Simulation summary

Q: What does DFT (LDA) give for Ta2TiMoSi4 [Pmm2] (-0.5% uniaxial strain along [010])?
A: The mean atomic volume is 14.8 A^3/atom.

Task: estimate the DFT-r2SCAN result for In3Ga4BSb8 [P3m1] (-1.2% uniaxial strain along [11-20]).
Answer: unit-cell parameter a 4.362 angstrom, lattice parameter c 29.06 angstrom, crystallographic density Dx 5.624 g cm⁻³, average nearest-neighbor distance 2.632 angstrom, shortest Sb–neighbor distance in the first coordination shell 2.320 angstrom and longest Sb–X distance (X = first-shell neighbor) 2.827 angstrom